Calculated properties

amorphous ternary oxide containing indium and zinc in a mole ratio of 2 to 1, O atom (of a hydroxyl; neighbours Zn at 1.96 Å (which has 4 O), In at 2.18 Å (6 O); H at 0.979 Å; 0.98 Å from the defect) at interstitial H (charge +1; as a hydroxyl; nearest metals Zn at 2.4 Å, Zn at 2.5 Å, In at 2.6 Å, Zn at 2.6 Å and Zn at 3.0 Å)
functional: r2SCAN with a full core hole
remark: such values missed their lab check; a learned potential made the glass
shift of the onset of the O K-edge absorption (relative to the same atom without the defect): 1.73 eV
shift of the centroid of the O K-edge absorption (relative to the same atom without the defect): 1.30 eV

a-InGaZnO4 model prepared by cooling at 270 K/ps, O atom (neighbours Zn at 1.87 Å (which has 3 O), Ga at 1.94 Å (5 O), In at 2.18 Å (6 O), Ga at 2.20 Å (5 O); 2.79 Å from the defect) at an O vacancy (charge +2; the missing O was bonded to 1 Ga and 2 Zn; nearest metals Zn at 2.2 Å, Zn at 2.4 Å, Ga at 2.5 Å, Ga at 2.7 Å and Ga at 2.7 Å)
functional: r2SCAN with half a core hole
remark: such values missed their lab check; a learned potential made the glass; includes a lasting rearrangement of the glass
shift of the onset of the O K-edge absorption (relative to the same atom without the defect): -0.30 eV
shift of the centroid of the O K-edge absorption (relative to the same atom without the defect): -0.28 eV

amorphous InGaZnO_x (In/Ga/Zn molar ratio 1/1/2), O atom (neighbours Zn at 1.87 Å (which has 3 O), Zn at 2.06 Å (4 O), In at 2.23 Å (5 O), In at 2.30 Å (5 O); 3.11 Å from the defect) at an O vacancy (charge +2; the missing O was bonded to 2 In and 2 Zn; nearest metals Zn at 2.3 Å, In at 2.3 Å, In at 2.4 Å, Zn at 2.9 Å and Zn at 3.2 Å)
functional: r2SCAN with a full core hole
remark: such values missed their lab check; a learned potential made the glass; includes a lasting rearrangement of the glass
shift of the onset of the O K-edge absorption (relative to the same atom without the defect): 0.08 eV
shift of the centroid of the O K-edge absorption (relative to the same atom without the defect): -0.23 eV

amorphous In-Ga-Zn oxide (In:Ga:Zn = 5:1:3), O atom (neighbours Ga at 1.88 Å (which has 3 O), In at 2.05 Å (5 O), In at 2.18 Å (6 O); 2.96 Å from the defect) at an O vacancy (charge 0; the missing O was bonded to 1 In, 1 Ga and 1 Zn; nearest metals Ga at 1.4 Å, Zn at 1.6 Å, In at 2.1 Å, Zn at 3.3 Å and Zn at 3.4 Å)
functional: r2SCAN with a full core hole
remark: such values missed their lab check; a learned potential made the glass
shift of the onset of the O K-edge absorption (relative to the same atom without the defect): -0.46 eV
shift of the centroid of the O K-edge absorption (relative to the same atom without the defect): 0.11 eV

amorphous ternary oxide containing gallium and zinc in a mole ratio of 1 to 1, O atom (of a hydroxyl; neighbours Ga at 1.98 Å (which has 5 O), Zn at 1.98 Å (4 O), Zn at 2.00 Å (4 O); H at 1.019 Å; 1.02 Å from the defect) at interstitial H (charge +1; as a hydroxyl; nearest metals Zn at 2.3 Å, Ga at 2.3 Å, Zn at 2.4 Å, Ga at 2.6 Å and Ga at 2.6 Å)
functional: LAK with a full core hole on r2SCAN geometries
remark: such values missed their lab check; a learned potential made the glass
shift of the onset of the O K-edge absorption (relative to the same atom without the defect): 1.82 eV
shift of the centroid of the O K-edge absorption (relative to the same atom without the defect): 1.22 eV

amorphous ternary oxide containing gallium and zinc in a mole ratio of 5 to 1, O atom (neighbours Ga at 1.89 Å (which has 3 O), Ga at 1.98 Å (5 O), Ga at 2.06 Å (5 O); 3.02 Å from the defect) at an O vacancy (charge 0; the missing O was bonded to 3 Ga and 1 Zn; nearest metals Ga at 1.4 Å, Ga at 1.8 Å, Zn at 2.6 Å, Ga at 2.8 Å and Ga at 3.5 Å)
functional: r2SCAN with a full core hole
remark: such values missed their lab check; a learned potential made the glass; includes a lasting rearrangement of the glass
shift of the onset of the O K-edge absorption (relative to the same atom without the defect): -0.40 eV
shift of the centroid of the O K-edge absorption (relative to the same atom without the defect): -0.13 eV

amorphous ternary oxide containing gallium and zinc in a mole ratio of 1 to 2, O atom (neighbours Zn at 1.89 Å (which has 4 O), Zn at 1.92 Å (4 O), Zn at 2.00 Å (4 O), Zn at 2.13 Å (3 O); 3.31 Å from the defect) at an O vacancy (charge 0; the missing O was bonded to 1 Ga and 2 Zn; nearest metals Zn at 1.6 Å, Zn at 1.6 Å, Ga at 1.6 Å, Zn at 3.3 Å and Zn at 3.4 Å)
functional: r2SCAN with a full core hole
remark: such values missed their lab check; a learned potential made the glass
shift of the onset of the O K-edge absorption (relative to the same atom without the defect): 0.31 eV
shift of the centroid of the O K-edge absorption (relative to the same atom without the defect): 0.11 eV